First-principles data

compound; system; method; remark; a_iso(¹¹⁵In) [MHz]; ¹¹⁵In hyperfine coupling tensor principal component (smallest in magnitude) [MHz]; ¹¹⁵In HFCC (intermediate-magnitude principal component) [MHz]; ¹¹⁵In A-tensor principal value (largest by absolute value) [MHz]
InGaZnO₄ (amorphous); "In atom (neighbours O at 2.04, 2.14, 2.19 and 2.19 Å; nearest metal Zn at 3.13 Å; 1.96 Å from the defect) with the most spin in its sphere at an O vacancy (charge +1; the missing O was bonded to 3 In and 1 Zn; nearest metals Zn at 1.8 Å, In at 2.0 Å, In at 2.3 Å, In at 2.5 Å and Ga at 3.6 Å)"; LAK on r2SCAN geometries; "not checked against measurements; a learned potential made the glass; the isotropic part lacks core polarization; this form is never the stable one in HSE06"; 945; 897; 898; 1040
non-crystalline In–Ga–Zn oxide with [In]:[Ga]:[Zn] = 3:1:1; "In atom (neighbours O at 2.07, 2.07, 2.08, 2.24 and 2.37 Å; nearest metal Zn at 3.10 Å; 3.65 Å from the defect) at an O vacancy (charge +1; the missing O was bonded to 2 In and 1 Zn; nearest metals In at 1.5 Å, In at 2.5 Å, Zn at 2.7 Å, Ga at 3.2 Å and In at 3.5 Å)"; LAK on r2SCAN geometries; "not checked against measurements; a learned potential made the glass; the isotropic part lacks core polarization; this form is never the stable one in HSE06"; 72.8; 70.1; 70.5; 77.7
non-crystalline In–Ga–Zn oxide with [In]:[Ga]:[Zn] = 1:3:2; "In atom (neighbours O at 2.10, 2.12, 2.14, 2.16, 2.20 and 2.48 Å; nearest metal Ga at 2.93 Å; 4.51 Å from the defect) at an O vacancy (charge +1; the missing O was bonded to 1 Ga and 3 Zn; nearest metals Zn at 1.4 Å, Ga at 1.6 Å, Ga at 3.2 Å, Zn at 3.2 Å and Ga at 3.6 Å)"; LAK on r2SCAN geometries; "not checked against measurements; a learned potential made the glass; the isotropic part lacks core polarization; this form is never the stable one in HSE06"; 16.4; 15.9; 16.0; 17.4
amorphous indium gallium oxide with an atomic In:Ga ratio of 1:1; "In atom (neighbours O at 2.06, 2.11, 2.15, 2.20, 2.23 and 2.43 Å; nearest metal In at 3.30 Å; 4.75 Å from the defect) at an O vacancy (charge +1; the missing O was bonded to 2 In and 1 Ga; nearest metals Ga at 1.7 Å, In at 1.9 Å, In at 2.7 Å, Ga at 3.1 Å and Ga at 3.3 Å)"; LAK on r2SCAN geometries; "not checked against measurements; a learned potential made the glass; the isotropic part lacks core polarization; this form is never the stable one in HSE06"; 35.8; 34.8; 34.9; 37.9
non-crystalline In–Ga–Zn oxide with [In]:[Ga]:[Zn] = 1:3:6; "In atom (neighbours O at 2.09, 2.10, 2.11, 2.24, 2.30 and 2.31 Å; nearest metal Zn at 2.98 Å; 4.73 Å from the defect) at an O vacancy (charge +1; the missing O was bonded to 4 Zn; nearest metals Zn at 1.8 Å, Zn at 2.1 Å, Zn at 2.7 Å, Zn at 2.8 Å and Ga at 3.5 Å)"; r²SCAN; "not checked against measurements; a learned potential made the glass; this method's Ga and In couplings were 30 to 70% too small in two measured radicals; the isotropic part lacks core polarization; this form is never the stable one in HSE06"; 48.5; 47.9; 48.0; 49.7
non-crystalline In–Ga–Zn oxide with [In]:[Ga]:[Zn] = 2:3:1; "In atom (neighbours O at 2.11, 2.12, 2.14, 2.17 and 2.27 Å; nearest metal Ga at 3.04 Å; 2.3 Å from the defect) at an O vacancy (charge +1; the missing O was bonded to 1 In, 2 Ga and 1 Zn; nearest metals Ga at 1.8 Å, Ga at 2.3 Å, In at 2.3 Å, Zn at 2.8 Å and Ga at 3.4 Å)"; LAK on r2SCAN geometries; "not checked against measurements; a learned potential made the glass; the isotropic part lacks core polarization; this form is never the stable one in HSE06"; 580; 542; 543; 655
amorphous In-Ga-Zn oxide (In:Ga:Zn = 5:1:6); "In atom (neighbours O at 2.06, 2.11, 2.20 and 2.21 Å; nearest metal Zn at 3.02 Å; 1.96 Å from the defect) with the most spin in its sphere at an O vacancy (charge +1; the missing O was bonded to 1 In, 1 Ga and 2 Zn; nearest metals Ga at 1.9 Å, In at 2.0 Å, Zn at 2.0 Å, Zn at 2.8 Å and Zn at 2.9 Å)"; r²SCAN; "not checked against measurements; a learned potential made the glass; it may ionize in a larger cell; this method's Ga and In couplings were 30 to 70% too small in two measured radicals; the isotropic part lacks core polarization; this form is never the stable one in HSE06"; 2236; 2156; 2158; 2395
amorphous indium gallium oxide with an atomic In:Ga ratio of 1:2; "In atom (neighbours O at 2.13, 2.15, 2.15, 2.18, 2.25 and 2.35 Å; nearest metal Ga at 3.07 Å; 4.85 Å from the defect) at an O vacancy (charge +1; the missing O was bonded to 2 In and 1 Ga; nearest metals Ga at 1.7 Å, In at 2.0 Å, In at 2.3 Å, Ga at 3.4 Å and Ga at 3.4 Å)"; LAK on r2SCAN geometries; "not checked against measurements; a learned potential made the glass; the isotropic part lacks core polarization; this form is never the stable one in HSE06"; 111; 105; 105; 122
non-crystalline In–Ga–Zn oxide with [In]:[Ga]:[Zn] = 2:1:3; "In atom (neighbours O at 2.04, 2.06, 2.07 and 2.08 Å; nearest metal In at 3.31 Å; 2.78 Å from the defect) at an O vacancy (charge +1; the missing O was bonded to 2 In, 1 Ga and 1 Zn; nearest metals In at 1.9 Å, Zn at 2.2 Å, Ga at 2.3 Å, In at 2.8 Å and Zn at 3.7 Å)"; LAK on r2SCAN geometries; "not checked against measurements; a learned potential made the glass; the isotropic part lacks core polarization; this form is never the stable one in HSE06"; 30.9; 26.7; 28.2; 37.9
amorphous indium gallium oxide with an atomic In:Ga ratio of 2:1; "In atom (neighbours O at 2.14, 2.15, 2.17, 2.19 and 2.21 Å; nearest metal Ga at 3.31 Å; 4.74 Å from the defect) at an O vacancy (charge +1; the missing O was bonded to 3 In; nearest metals In at 1.9 Å, In at 2.1 Å, In at 2.3 Å, In at 3.4 Å and In at 3.4 Å)"; r²SCAN; "not checked against measurements; a learned potential made the glass; this method's Ga and In couplings were 30 to 70% too small in two measured radicals; the isotropic part lacks core polarization; this form is never the stable one in HSE06"; 168; 164; 164; 175
non-crystalline In–Ga–Zn oxide with [In]:[Ga]:[Zn] = 4:2:3; "In atom (neighbours O at 2.08, 2.12, 2.12, 2.18 and 2.22 Å; nearest metal In at 3.21 Å; 4.5 Å from the defect) at an O vacancy (charge +1; the missing O was bonded to 3 In; nearest metals In at 2.1 Å, In at 2.1 Å, In at 2.5 Å, Zn at 2.9 Å and In at 3.3 Å)"; LAK on r2SCAN geometries; "not checked against measurements; a learned potential made the glass; it may ionize in a larger cell; the isotropic part lacks core polarization; this form is never the stable one in HSE06"; 159; 158; 159; 161
non-crystalline In–Ga–Zn oxide with [In]:[Ga]:[Zn] = 2:1:2; "In atom (neighbours O at 2.14, 2.21, 2.24, 2.26 and 2.26 Å; nearest metal Zn at 2.95 Å; 4.81 Å from the defect) at an O vacancy holding one H (charge 0; as H on metal; the missing O was bonded to 3 In and 1 Ga; nearest metals Ga at 1.8 Å, In at 2.4 Å, In at 2.5 Å, In at 2.6 Å and Ga at 3.4 Å)"; HSE06 on r2SCAN geometries; "not checked against measurements; a learned potential made the glass; it may ionize in a larger cell; this method's Ga and In couplings were 30 to 70% too small in two measured radicals; the isotropic part lacks core polarization; this form is never the stable one in HSE06"; 36.5; 35.7; 35.9; 37.8
amorphous indium gallium oxide with an atomic In:Ga ratio of 3:1; "In atom (neighbours O at 2.07, 2.07, 2.16, 2.29 and 2.29 Å; nearest metal Ga at 3.01 Å; 2.13 Å from the defect) at an O vacancy (charge +1; the missing O was bonded to 2 In and 1 Ga; nearest metals Ga at 1.8 Å, In at 2.1 Å, In at 2.7 Å, In at 2.9 Å and In at 3.7 Å)"; HSE06 on r2SCAN geometries; "not checked against measurements; a learned potential made the glass; this method's Ga and In couplings were 30 to 70% too small in two measured radicals; the isotropic part lacks core polarization; this form is never the stable one in HSE06"; 353; 323; 327; 409
non-crystalline In–Ga–Zn oxide with [In]:[Ga]:[Zn] = 5:1:3; "In atom (neighbours O at 2.00, 2.15, 2.19, 2.20 and 2.26 Å; nearest metal Zn at 2.92 Å; 2.2 Å from the defect) at an O vacancy (charge +1; the missing O was bonded to 3 In and 1 Zn; nearest metals Zn at 1.8 Å, In at 2.2 Å, In at 2.3 Å, In at 2.5 Å and In at 3.6 Å)"; HSE06 on r2SCAN geometries; "not checked against measurements; a learned potential made the glass; it may ionize in a larger cell; this method's Ga and In couplings were 30 to 70% too small in two measured radicals; the isotropic part lacks core polarization; this form is never the stable one in HSE06"; 678; 639; 643; 753
non-crystalline In–Ga–Zn oxide with [In]:[Ga]:[Zn] = 3:1:2; "In atom (neighbours O at 2.16, 2.18, 2.20, 2.20, 2.22 and 2.30 Å; nearest metal In at 3.18 Å; 5.02 Å from the defect) at an O vacancy holding one H (charge 0; as H on metal; the missing O was bonded to 3 In and 1 Ga; nearest metals Zn at 1.7 Å, Ga at 1.8 Å, In at 2.5 Å, Zn at 2.9 Å and Zn at 3.5 Å)"; r²SCAN; "not checked against measurements; a learned potential made the glass; this method's Ga and In couplings were 30 to 70% too small in two measured radicals; the isotropic part lacks core polarization; this form is never the stable one in HSE06"; 174; 169; 170; 184
non-crystalline In–Ga–Zn oxide with [In]:[Ga]:[Zn] = 3:2:1; "In atom (neighbours O at 2.15, 2.18, 2.24, 2.24, 2.24 and 2.27 Å; nearest metal Ga at 3.16 Å; 5.03 Å from the defect) at an O vacancy holding one H (charge 0; as H on metal; the missing O was bonded to 1 In, 2 Ga and 1 Zn; nearest metals In at 1.8 Å, Ga at 2.0 Å, Zn at 2.2 Å, Ga at 2.5 Å and Ga at 3.5 Å)"; LAK on r2SCAN geometries; "not checked against measurements; a learned potential made the glass; it may ionize in a larger cell; the isotropic part lacks core polarization; this form is never the stable one in HSE06"; 63.7; 61.4; 61.7; 68.1